Calculated properties

## PdNi2Al3 (space group P4/mmm), (101) surface, 11.1 Å film
r2SCAN+rVV10 results
WF: 4.51 eV

## TiNiSb (space group F-43m), (110) surface, 12.5 Å film
v2-sregTM results
WF: 4.42 eV

## BaCuBiAs (100) (space group P4/nmm, No. 129), thickness t = 10.9 Å
LDA results
WF: 4.00 eV

## Ta5Mo (10-10) (space group P-3m1, No. 164), thickness t = 15.9 Å
HSE06 results
WF: 3.71 eV

## Ba3LaO4 (110) (space group Pmn2_1, No. 31), thickness t = 11.5 Å
LDA results
WF: 2.31 eV

## CoNi2Zn (10-10) (space group R-3m, No. 166), thickness t = 4.3 Å
HSE06 results
WF: 4.27 eV

## TiGe2 (0001) (space group P6_222, No. 180), thickness t = 11.3 Å
LDA results
WF: 4.11 eV

## Zr6RuIn (10-10) (space group R-3, No. 148), thickness t = 7.0 Å
PBEsol results
WF: 3.75 eV

## InAu2Sb (100) (space group Pmmn, No. 59), thickness t = 8.7 Å
PBEsol results
WF: 4.47 eV

## TaPd2Cu (110) (space group P4/mmm, No. 123), thickness t = 10.0 Å
r2SCAN results
WF: 4.48 eV

## Mg5AgSn4 (110) (space group P4/mmm, No. 123), thickness t = 9.4 Å
WC results
WF: 3.91 eV

## BaSr4Ca8 (100) (space group C2/m, No. 12), thickness t = 18.9 Å
r2SCAN results
WF: 2.69 eV

## V5W4Ru, slab cut parallel to the (101) plane, slab thickness ca. 9 Å, Miller indices {510} referred to the underlying cubic lattice
r2SCAN results
WF: 3.86 eV

## Ir2RhCo3 (11-20) (space group P3m1, No. 156), thickness t = 3.9 Å
r2SCAN results
remark: doubtful
WF: 4.56 eV

## CaNiIn2 (001) (space group Cmcm, No. 63), thickness t = 3.8 Å
HSEsol results
WF: 3.57 eV

## Mg5Rh6Bi, (010) film, about 13 Å thick ({110} on the underlying cubic axes), with Li for the outermost Mg
r2SCAN results
WF: 4.09 eV